First-principles data

1. rutile TaO2 in P42/mnm: PBE ΔEf -2.64 eV/atom
2. tetragonal Co2 Pt1 Si6 in I4/mmm: revPBE ΔEf -0.42 eV/atom
3. monoclinic Ga1 N2 Y1 in Cm: LDA ΔEf -1.36 eV/atom
4. rhombohedral Al1 La2 O6 Y1 in R-3: r²SCAN (remark: doubtful: it includes the strain energy of another functional's geometry) ΔEf -3.67 eV/atom
5. trigonal Mo4 S3 Se5 in P3m1, P3m1 ordering, 10% unlike pairs: PBE+D3(BJ) ΔEf -0.79 eV/atom
6. monoclinic Mo1 O6 W1 in P21: PBE (remark: doubtful: it includes the strain energy of another functional's geometry) ΔEf -2.05 eV/atom
7. orthorhombic C2 Nb1 Ti1 in Imma: r²SCAN ΔEf -0.91 eV/atom
8. TaNbAl6 in C2: PBEsol ΔEf -0.38 eV/atom
9. monoclinic C1 Hf4 P5 Zr2 in Cm: rSCAN (remark: doubtful: it includes the strain energy of another functional's geometry) ΔEf -1.36 eV/atom
10. orthorhombic Ge1 O8 Si2 Zr1 in Imm2: r²SCAN ΔEf -2.70 eV/atom
11. Cl2 Co1, 2D form: PBEsol ΔEf -0.58 eV/atom
12. WTi3Si4 in Pmm2: PW91 (remark: doubtful: it includes the strain energy of another functional's geometry) ΔEf -0.36 eV/atom
13. rhombohedral Ge1 Se2 Sn1 in R-3m: MACE-MPA-0 (machine-learned potential) ΔEf -0.32 eV/atom
14. orthorhombic S2 Se1 Zn3 in Imm2: PBEsol ΔEf -0.77 eV/atom
15. LaYTi2O6 in P-3m1: PBEsol (remark: doubtful: it includes the strain energy of another functional's geometry) ΔEf -3.30 eV/atom
16. HfZr3S8 in Pm: MACE-MPA-0 (machine-learned potential) ΔEf -1.49 eV/atom